Simulation summary

KRb2Tl3I6 (C2/m, #12) was studied in TPSS, where its energy of mixing from RbTlI2 and KTlI2 in the R-3m structure equals 0.779 meV/atom.